PBEsol on HSE06 geometries predicts that Nb on Si's site in diamond cubic Si (Fd-3m) (charge 0, spin 1/2, about D2d symmetry, nucleus: Si with 4 Si at 2.34 to 2.36 Å, 3.88 Å from the atom with the most spin, mean of 8 alike) (remark: the isotropic part lacks core polarization) has an isotropic ²⁹Si hyperfine coupling a of -34.8 MHz and an axial ²⁹Si hyperfine coupling b (A∥ = a + 2b) of -1.06 MHz.
HSE06 gives the oxygen interstitial (O(i)) in 4H-silicon carbide (P63mc, hexagonal) (4H polytype, charge +1, spin 1/2, about Cs symmetry, nucleus: Si with 4 C at 1.86 to 1.89 Å, 4.41 Å from the atom with the most spin, mean of 2 alike) (remark: the isotropic part lacks core polarization) an isotropic ²⁹Si hyperfine coupling a of -11.5 MHz and an axial ²⁹Si hyperfine coupling b (A∥ = a + 2b) of -1.44 MHz.